First-principles data

- ilmenite-type sodium metaniobate: optB86b-vdW net magnetic moment μ 0.00 μB/atom
- HfZr2N3 (No. 164): r²SCAN net magnetic moment μ 0.00 μB/atom